monoclinic MnVNP in Cc, -0.8% biaxial strain in the (001) plane by r2SCAN (remark: doubtful: the average over energy may be far from the value at the Fermi level itself, and can even change the other way) => density of states within about 0.4 eV of the Fermi level 0.708 states/eV per atom
monoclinic Ti6CN5 in C2/m, +2% biaxial strain in the (100) plane by PBEsol => density of states within about 0.4 eV of the Fermi level 0.368 states/eV per atom, energy relative to the unstrained cell 13.28 meV/atom, mean in-plane stress, positive in tension 11.11 GPa
rhombohedral HfTa3O8 in R-3, at 1.5 GPa by PBE => density of states within about 0.4 eV of the Fermi level 0.660 states/eV per atom
monoclinic HfNb5N6 in C2/m, -0.75% uniaxial strain along [100] by PBE => density of states within about 0.4 eV of the Fermi level 0.371 states/eV per atom, energy relative to the unstrained cell 0.703 meV/atom, uniaxial stress, positive in tension -2.496 GPa